Computed values

unpassivated clean AlN(10-10) surface, reaction GaCH3(g) → GaCH3* (adsorption of a growth species), 1.23 nm² cell / RPBE//r²SCAN+rVV10 (remark: not checked against measurements) / adsorption energy (negative if bound) -1.68 eV
clean Co(0001) surface, surface Co atom (bonded to 9 Co, and to Cl and Mo of the adsorbate; 0.3 Å above the adsorbate-free surface's top heavy atom) beside the adsorbed product of the step MoO2Cl* → MoO2* + Cl* (earlier: MoO2Cl2 dissociates at its bond to Cl), coverage 1.19 per nm² / r²SCAN on r²SCAN+rVV10 geometries (remark: the product may have lower forms) / Bader charge of Co (ground state) 0.08 e / Bader charge of Co (with the core hole, counting its charge) -0.02 e / local spin moment of Co (ground state) 1.83 μB / local spin moment of Co (with the core hole) 0.44 μB
Σ11 (113)[1-10] symmetric tilt grain boundary in fluorite NiSi2 / r²SCAN + Landauer transport (remark: this method missed its lab check on pure metals' clean boundaries) / specific resistance 3.02 fΩ m² / mean electron reflection probability 62.0 % / Landauer conductance per area 0.2053 ×10¹⁵ S/m²
gas-phase dissociation AlMe(OSiMe3) → AlMe + OSiMe3 / r²SCAN-D4//ωB97X-D3(BJ) (remark: not checked against measurements) / bond dissociation energy at 0 K 4.35 eV
alpha-quartz silica, nearest-neighbor F(O)–Al(Si) pair, charge 0, atom: O with 1 Si at 1.59 Å and 1 Al at 1.70 Å, 1.7 Å from the defect / HSE06 ΔSCF on r²SCAN geometries (remark: such values missed their lab check) / core-level O 1s binding-energy shift (relative to the perfect crystal) -1.02 eV
sinoite (disilicon dinitride oxide), nearest-neighbor V(N)–Al(Si) pair, charge +1, spin 1/2, about C1 symmetry, nucleus: N with 3 Si at 1.69 to 1.74 Å, 1.69 Å from the atom with the most spin / hybrid DFT (HSE06) (remark: this charge is never the stable one; not fully relaxed) / principal ¹⁴N hyperfine value (smallest in size) 9.60 MHz / principal ¹⁴N hyperfine value (middle in size) 9.75 MHz / principal ¹⁴N hyperfine value (largest in size) 18.3 MHz / core-polarization part of the isotropic ¹⁴N hyperfine coupling -2.47 MHz
Ti(N(CH3)2)2Cp(NH) adsorbed on N/Ti-terminated TiN(100) / rev-vdW-DF2 (remark: some starts fell apart, so it may be short-lived) / longest C-C bond length within the adsorbate 1.45 Å
anatase TiO2:Sc,H (1 Sc replacing Ti, 1 interstitial H, 8-formula-unit cell), lowest arrangement found, stress-free / DFT (PBEsol) (remark: the same calculation in r2SCAN+rVV10 missed its lab check; these methods wrongly put other TiO2 phases below rutile) / energy relative to the rutile phase -31.8 meV per formula unit
the gas-phase dissociative electron attachment e⁻ + ZnCl(dmp) → ZnCl⁻ + dmp, dmp: 3-dimethylaminopropyl / r²SCAN-D4//ωB97X-D3(BJ) (remark: not checked against measurements) / thermochemical threshold energy at 0 K 1.34 eV
stack of 7 MoSe2 monolayers arranged as AbA BcB CaC AbA BcB CaC AbA, sites lettered from the bottom, anions in capitals / r²SCAN+rVV10 (remark: not checked against measurements) / interlayer binding energy (per interface) 21.79 meV/Å²
RuCl4(a) → RuCl3(a) + Cl(a) on the Ru(0001) facet / optB88-vdW//rev-vdW-DF2 (remark: the same calculation in rev-vdW-DF2 missed its lab check; it probably has a faster way to split; further bonds break past the saddle) / activation barrier from the adsorbed reactant 0.27 eV / energy of the transition state relative to the gas-phase reactant -5.77 eV
wurtzite-structure AlN with 16.7% of its cation sites occupied by Sc, (0001) film at -3% biaxial strain, one quasi-random Al40Sc8N48 cell / DFT-LDA (remark: the same calculation in r2SCAN+rVV10 missed its lab check) / optical permittivity perpendicular to c 4.90 / optical permittivity along c 5.15
AlCl3/Ir(111) adsorption system / optB88-vdW//rev-vdW-DF2 (remark: the same calculation in rev-vdW-DF2 missed its lab check on binding energies) / harmonic free energy of adsorption at 10 Pa (200 °C) -0.76 eV / harmonic free energy of adsorption at 10 Pa (300 °C) -0.50 eV / harmonic free energy of adsorption at 10 Pa (400 °C) -0.25 eV
amorphous InGaZnO4, In atom (bonded to 5 O; 2.57 Å from the defect) at interstitial H (charge +1; as a hydroxyl; nearest metals Ga at 2.4 Å, In at 2.6 Å, Ga at 2.8 Å, Ga at 2.9 Å and Zn at 3.0 Å) / DFT (r2SCAN) (remark: not checked against measurements; a learned potential made the glass; includes a lasting rearrangement of the glass; without the cell's charged background, about 0.2 eV higher per unit of positive charge; with the core hole its sign may differ) / initial-state In 1s binding-energy shift (relative to its element's mean in the defect-free film) -0.07 eV / initial-state In 1s binding-energy shift (relative to the same atom without the defect) 0.26 eV
W impurity at the Σ9 (221)[1-10] symmetric tilt grain boundary in body-centered cubic Mo, substituting for Mo 3.2 Å from the boundary plane, one solute atom per 0.89 nm² / DFT (r2SCAN) (remark: this method missed its lab check) / segregation energy from a substitutional site in bulk Mo (negative if bound) 0.04 eV
a-Ir80Si20, melt-quenched / DFT (PBEsol) (remark: a learned potential made the glass) / density of states at the Fermi level 0.83 states/(eV atom)
antipolar o-ZrO2 (Pbca) doped with 3.12 cat.% Y and with F on 1.56% of the anion sites, stress-free, one quasi-random Zr31YO63F cell / DFT-LDA (remark: not checked against measurements) / energy relative to the polar Pca21 phase -12.0 meV per formula unit
O vacancy with added NH near the interface of amorphous Al2O3 on amorphous InGaZnO4, 6.4 Å into the amorphous InGaZnO4 from interface 1 / TASK (remark: one site in one model; a metastable level in HSE06; the glass itself may hold the carrier; the passivant doesn't stay bonded at the defect; includes a wider rearrangement of the stack; the same calculation in HSE06 missed its lab check) / transition level above valence band of amorphous InGaZnO4 (+4/+3) 1.81 eV / transition level above valence band of amorphous InGaZnO4 (+3/+2) 0.78 eV
gas-phase dissociative ionization e⁻ + SiBr(NMe2)3 → SiBr(NMe2)2 + NMe2⁺ + 2 e⁻ / ωB97M-V//ωB97X-D3(BJ) (remark: not checked against measurements; a ground state's spin is unsure; the ion is taken intact, though it has a lower isomer) / thermochemical threshold energy at 0 K 13.06 eV
CaGa4 [I4/mmm, no. 139], r2SCAN structure / hybrid DFT (HSE06) / product ρλ of resistivity and mean free path (constant mean free path, along a) 16.4 ×10⁻¹⁶ Ω m² / product ρλ of resistivity and mean free path (constant mean free path, along c) 53.3 ×10⁻¹⁶ Ω m² / product ρλ of resistivity and mean free path (constant mean free path, from the conductivity's mean over directions) 21.3 ×10⁻¹⁶ Ω m²
amorphous indium-gallium oxide (1:2 In:Ga), O atom (bonded to 1 In and 2 Ga; 3.59 Å from the defect) at interstitial H (charge +1; as a hydroxyl; nearest metals Ga at 2.4 Å, Ga at 2.4 Å, Ga at 2.7 Å, Ga at 2.8 Å and Ga at 3.0 Å) / DFT (r2SCAN) (remark: not checked against measurements; a learned potential made the glass; includes a lasting rearrangement of the glass; without the cell's charged background, about 0.2 eV higher per unit of positive charge; with the core hole its sign may differ) / initial-state O 1s binding-energy shift (relative to its element's mean in the defect-free film) -0.26 eV / initial-state O 1s binding-energy shift (relative to the same atom without the defect) 0.00 eV
a-Al2O3/a-In3GaZn2O8 interface with a nearby oxygen vacancy, 1.4 Å into the amorphous Al2O3 from interface 2, at a site bonded to 3 Al, Fermi level at the VBM of amorphous In3GaZn2O8, against O2 molecules / DFT (r2SCAN) (remark: one site in one model; includes a wider rearrangement of the stack; not converged with the cell's size; not checked against measurements) / formation energy (charge +1) 4.80 eV
B-site oxygen with a neighboring hydrogen adatom in a substrate-free single layer of h-BN / r²SCAN+rVV10 (remark: the electrons may not be bound; the conduction band edge is a weakly bound state; such values missed their lab check) / transition level below conduction band (-1/-2) -0.67 eV
bare Si(100), with buckled dimers (p(2×2)), Si atom (bonded to F and 3 C) of intact adsorbed SiMe3F, coverage 0.85 per nm² / r²SCAN ΔSCF on r²SCAN+rVV10 geometries (remark: its lab check passed, but had no case like this; at best metastable, as a reacted form is lower) / initial-state part of the Si 2p3/2 shift (relative to the substrate's own line) 1.18 eV
the gas-phase ligand exchange ScBr3 + Al(CH3)3 → Sc(CH3)Br2 + Al(CH3)2Br / collision-limit rate theory on ωB97M-V//ωB97X-D3(BJ) (remark: not checked against measurements; no saddle was found, and the real rate may be far lower; the pair may be trapped as a complex) / log10 of an upper bound on the rate constant in cm³ molecule⁻¹ s⁻¹ (100 °C, high-pressure limit) -13.9 / log10 of an upper bound on the rate constant in cm³ molecule⁻¹ s⁻¹ (200 °C, high-pressure limit) -12.6 / log10 of an upper bound on the rate constant in cm³ molecule⁻¹ s⁻¹ (300 °C, high-pressure limit) -11.7 / log10 of an upper bound on the rate constant in cm³ molecule⁻¹ s⁻¹ (400 °C, high-pressure limit) -11.1
OH-terminated wurtzite ZnO(0001) with a bridging hydroxyl density of 5.6 nm⁻², reaction O-H* + RuO4 → O-RuO3(OH)*, 1.08 nm² cell / r²SCAN+rVV10 (remark: this method missed its lab check on barriers; a higher saddle may lie on the way; includes a rearrangement of the surface; the path was followed in a higher electronic state; the polar slab has an unscreened field) / activation barrier (from the adsorbed state) 0.23 eV
the gas-phase dissociative electron attachment e⁻ + MeCH=NH → CH3CHN⁻ + H, parent molecule: ethanimine / PBE0-D3(BJ)//ωB97X-D3(BJ) (remark: not checked against measurements) / thermochemical threshold energy at 0 K 3.17 eV
Ti site occupied by Al in a stack of amorphous SiO2 between two TiN(001) contacts with an extra 1.7 O per nm², in the electrode's outer plane at interface 1, at a site bonded to 5 N, 8.6×10¹³ per cm² / DFT (PBEsol) (remark: one site in one model; only its sign was checked against measurements) / shift of the electron barrier (positive if the effective work function rises) 0.00 eV
3R-molybdenum disulfide, O(i) / r²SCAN+rVV10 with HSE06 band edges (remark: a further charge may be stable; a lower state may be missing) / only stable charge 0.00 e
bare Si0.5Ge0.5(100), with buckled dimers (p(2×2)), O atom (in ClMoO2; bonded to Mo, and to Si of the surface) of reacted MoO2Cl2 (split into ClMoO2 (on Ge and Si) and Cl (on Si)), coverage 0.82 per nm² / r²SCAN on r²SCAN+rVV10 geometries (remark: one random arrangement of the alloy; other products may be lower; less sure, as electrons probably drifted into a level that the hole pulls down) / Bader charge of O (with the core hole, counting its charge) -0.83 e / adsorbate's gain of Bader electrons with the core hole (which overstates the charge transfer) 0.45
the gas-phase reaction WF6 + H2O → WF5(OH) + HF / PBE0-D3(BJ) (remark: not checked against measurements) / reaction enthalpy at 298 K 15.3 kJ/mol / reaction entropy at 298 K and 1 bar 22 J/(mol K)
one Cu atom on free-standing monolayer 1H-MoS2 with Re in place of one Mo / HSE06+rVV10 on r²SCAN+rVV10 geometries (remark: the same calculation in r2SCAN+rVV10 missed its lab check) / binding energy (at its deepest site, against the free atom, positive if bound) 1.55 eV / energy relative to the free atom (at the transition state for passing through) 1.87 eV / energy relative to an adatom on the pristine sheet (at its deepest site) -0.17 eV / energy relative to an adatom on the pristine sheet (at the transition state for passing through) 3.24 eV